{"compound": "monoclinic ZrVSe4", "space_group": "P2/m", "method": "rVV10", "a-axis lattice constant [angstrom]": 6.088, "cell length b [angstrom]": 3.640, "c [angstrom]": 6.319, "density [g cm⁻³]": 5.432, "average nearest-neighbor distance ⟨dNN⟩ [angstrom]": 2.597, "cell angle beta (conventional cell) [°]": 90.06}
{"compound": "Pb2Cd2SnSe5", "space_group": "C2/m", "system": "neutral H interstitial, 30-atom cell, from the pure elements", "method": "hybrid DFT (HSE06)", "remark": "doubtful: it includes the strain energy of another functional's geometry", "defect formation enthalpy ΔHf [eV]": 1.6}
{"compound": "monoclinic Al8P2As3Sb3", "space_group": "Cm", "system": "neutral Al vacancy (V_{Al}) (site 1 of 8), pure-element reservoirs, 32-atom supercell", "method": "MACE-MPA-0 (machine-learned potential)", "defect formation enthalpy ΔHf [eV]": 1.9}
{"compound": "orthorhombic La2AuCu4Si3", "space_group": "C222", "system": "Sb at the Si position (Sb_{Si}) (4-fold site), 1/9 substitution", "method": "DFT (r2SCAN)", "substitution energy [eV]": -0.4}
{"compound": "tetragonal tantalum phosphide (TaP)", "space_group": "I41md", "system": "(100)-oriented surface, slab thickness = 9.9 Å", "method": "PET-OMAD-S (machine-learned potential)", "specific surface energy [J/m²]": 2.9}
{"compound": "tetragonal VMoPt12Pd2", "space_group": "I4/mmm", "method": "hybrid DFT (HSE06)", "formation enthalpy [eV per atom]": -0.3}
{"compound": "HfZr2Ga2", "space_group": "P4/mbm", "system": "(100) surface, 7.2 Å film", "method": "DFT-PBEsol", "specific surface energy [J/m²]": 2.3}
{"compound": "rhombohedral NiCu3Al3(11-20) surface", "space_group": "R3m", "system": "slab thickness = 4.0 Å", "method": "DFT (r2SCAN)", "computed VBM–CBM gap [eV]": 0.0}
{"compound": "Sn5Si7", "space_group": "Pmm2", "method": "PBEsol0", "computed maximum gap around the Fermi energy [eV]": 0.906, "computed energy gap between occupied and unoccupied states [eV]": 0.906}
{"compound": "tetragonal YTi2S4I(101) surface", "space_group": "P4/mmm", "system": "slab thickness = 8.3 Å", "method": "DFT (r2SCAN)", "remark": "doubtful: the cells may differ in a second way, such as a distortion that only some of them made, so their differences needn't come from the stated change", "average nearest-neighbor distance ⟨dNN⟩ [angstrom]": 2.424, "separation of the film's two opposite outermost atomic planes [angstrom]": 6.548, "minimum nearest-neighbour distance [angstrom]": 2.302}
{"compound": "Nowotny–Juza lithium zinc arsenide(110) surface", "system": "slab thickness = 4.2 Å", "method": "rev-vdW-DF2", "remark": "doubtful: it includes the strain energy of another functional's geometry", "specific surface energy [J/m²]": 0.6}
{"compound": "rhombohedral Cs4SrSn3Se9", "space_group": "R3", "system": "neutral Cs vacancy (V_{Cs}) (8-fold site), supercell of 34 atoms", "method": "rSCAN", "total spin magnetic moment of the cell [μ_B]": 1, "max. atomic spin moment ms [μ_B]": 0.155}
{"compound": "monoclinic Zr3InC", "space_group": "C2/m", "method": "DFT (LDA)", "remark": "doubtful: it includes the strain energy of another functional's geometry", "formation enthalpy [eV per atom]": -0.6}
{"compound": "rhombohedral Sr2AsCl", "space_group": "R-3m", "method": "hybrid DFT (HSE06)", "computed minimum direct band gap [eV]": 2.051}
{"compound": "orthorhombic Ba2LaPd4Sn3", "space_group": "C222", "method": "DFT (r2SCAN)", "a-axis lattice constant [angstrom]": 6.806, "cell length b [angstrom]": 6.823, "c [angstrom]": 11.13}
{"compound": "hexagonal Na3LiB4C4", "space_group": "P-6m2", "method": "HSEsol", "bulk modulus B [GPa]": 150}